{"formula": "Br-covered Ag(111) at a coverage of 6.9 Br atoms/nm², starting from the clean surface", "case": "0.86 nm^2 surface supercell", "xc": "r2SCAN+rVV10", "remark": "a rebuilt layer, which a real surface needn't reach; from a provisional projection", "mean ICOHP of the intact back bonds to Ag before the modification (surface Ag bonded to 2 Br of the added atoms) [eV]": -0.62, "mean ICOHP of the intact back bonds to Ag after the modification (surface Ag bonded to 2 Br of the added atoms) [eV]": -0.59}